{"formula": "delta-Al₃Ni₂", "case": "(112̄0) surface, film thickness 8.0 Å", "xc": "DFT-PBEsol", "remark": "doubtful", "DOS within ~0.2 eV of EF [states/eV per atom]": 0.475}
{"formula": "cesium thallium iodide CsTlI₄", "sg": "P2₁/c", "case": "Cl incorporated on the I sublattice (3-fold site), sublattice concentration 1/16", "xc": "DSH", "remark": "doubtful", "calculated widest band gap in the vicinity of the Fermi level [eV]": 3.081}
{"formula": "niobium zinc aluminum carbide Nb₄ZnAlC₂", "sg": "P6̄m2", "case": "N incorporated on the C sublattice, sublattice concentration 1/8", "xc": "DFT-PBEsol", "substitution energy E_sub [eV]": -1.04}
{"formula": "titanium nickel antimonide TiNi₉Sb₂", "sg": "P4/mmm", "case": "neutral Sb antisite on the Ti site, 48-atom supercell, elemental reference states", "xc": "DFT-PBEsol", "ΔEf [eV]": 1.45}
{"formula": "intermetallic KMg₂Zn₂Bi₃", "sg": "R3̄m", "xc": "PET-OMat-S (machine-learned potential)", "remark": "doubtful: the cell and its end members may not have kept one structure", "energy of mixing ΔE_mix (reference states: KMg₄Bi₃ and KZn₄Bi₃, both in space group R3̄m) [meV/atom]": -17.45}
{"formula": "tantalum aluminum carbide Ta₃Al₂C", "sg": "P4₁32", "case": "Tl incorporated on the Al sublattice, sublattice concentration 1/16", "xc": "DFT-r2SCAN", "substitution energy E_sub [eV]": 2.06}
{"formula": "tungsten nickel silicide WNiSi", "sg": "Pnma", "case": "(001) surface, film thickness 10.4 Å", "xc": "r2SCAN+rVV10", "remark": "doubtful: it includes the strain energy of another functional's geometry", "surface energy per unit area [J m-2]": 3.10}
{"formula": "rocksalt magnesium selenide", "sg": "Fm3̄m", "case": "Re incorporated on the Mg sublattice, sublattice concentration 1/16", "xc": "WC", "net μ_spin per cell [μ_B]": 1.053, "max. atomic spin moment ms [μ_B]": 0.836}
{"formula": "yttrium zinc antimonide Y₂ZnSb₄", "sg": "P4̄m2", "case": "Sn incorporated on the Sb sublattice (site 3 of 3), sublattice concentration 1/16", "xc": "DFT-PBEsol", "DOS within ~0.4 eV of EF [states/eV per atom]": 0.335}
{"formula": "W₃MoS₃Se₅", "sg": "Pm", "case": "Sb incorporated on the Se sublattice (site 5 of 5), sublattice concentration 1/20", "xc": "DFT-HSE06", "calculated widest band gap in the vicinity of the Fermi level [eV]": 1.286, "calculated HOMO-LUMO gap [eV]": 0.000}
{"formula": "MgScRhPd", "sg": "F-43m", "xc": "DFT-r2SCAN", "volume per atom [Å³ per atom]": 16.1}
{"formula": "intermetallic Hf₃Co₂Cu", "sg": "P4/mmm", "case": "(110) surface, film thickness 6.7 Å", "xc": "PET-OMat-S (machine-learned potential)", "surface energy per unit area [J m-2]": 1.49}
{"formula": "iridium nickel silicide IrNi₃Si₄", "sg": "R3", "case": "Mn incorporated on the Ni sublattice, sublattice concentration 1/12", "xc": "N12", "DOS within ~0.4 eV of EF [states/eV per atom]": 0.316}
{"formula": "intermetallic CaNiGa₂", "sg": "Cmcm", "case": "(001) surface, film thickness 17.2 Å", "xc": "optPBE-vdW", "remark": "doubtful: it includes the strain energy of another functional's geometry", "surface energy per unit area [J m-2]": 1.16}
{"formula": "Hf3Cu4Si2", "sg": "P-62m", "xc": "DFT-PBEsol", "formation energy [eV atom⁻¹]": -0.54}
{"formula": "intermetallic MgPtPdAl", "sg": "F4̄3m", "case": "(110) surface, film thickness 8.7 Å", "xc": "DFT-HSE06", "remark": "doubtful: it includes the strain energy of another functional's geometry", "surface energy per unit area [J m-2]": 1.19}
{"formula": "ruthenium copper oxide RuCu₂O₅", "sg": "C2/m", "xc": "r2SCAN+SOC", "DOS within ~0.4 eV of EF [states/eV per atom]": 0.565}
{"formula": "MgCu2O3", "sg": "Pmmn", "xc": "optPBE-vdW", "DOS within ~0.4 eV of EF [states/eV per atom]": 0.360}
{"formula": "intermetallic Mo₂Co₅Rh", "sg": "Amm2", "xc": "DFT-PBEsol", "formation energy [eV atom⁻¹]": -0.11}
{"formula": "copper nickel telluride CuNi₅Te₈", "sg": "I4̄m2", "case": "Zn incorporated on the Ni sublattice (4-fold site), sublattice concentration 1/10", "xc": "DFT-PBEsol", "DOS within ~0.4 eV of EF [states/eV per atom]": 0.616}
{"formula": "rhodium nickel telluride RhNi₂Te₆", "sg": "P3̄1m", "xc": "DFT-r2SCAN", "formation energy [eV atom⁻¹]": -0.31}
{"formula": "ordered Hg₀.₅Zn₀.₅Se", "sg": "I4̄2d", "case": "(110) surface, film thickness 8.3 Å", "xc": "DFT-PBEsol", "ionization energy [eV]": 5.52}
{"formula": "silver telluride Ag₃Te", "sg": "P6₃/mmc", "case": "(101̄0) surface, film thickness 10.7 Å", "xc": "AM05", "remark": "doubtful: it includes the strain energy of another functional's geometry", "surface energy per unit area [J m-2]": 0.37}
{"formula": "calcium titanium nitride CaTi₂N₃", "sg": "Immm", "xc": "DFT-r2SCAN", "DOS within ~0.2 eV of EF [states/eV per atom]": 0.381}